Calculated properties

CuPt-ordered InGaSb2 (R3m), -1% strain applied along the [11-20] axis by PBEsol → atomic volume 31.4 Å^3/atom
orthorhombic TiSiO4 (Cmmm) by PBEsol (remark: doubtful) → static dielectric constant κ 103.3 [lab value: Ti0.5Si0.5O2 (alloy): static permittivity = 23 (sol-gel film calcined at 600 C, 0.5 kHz to 13 MHz, approximate)]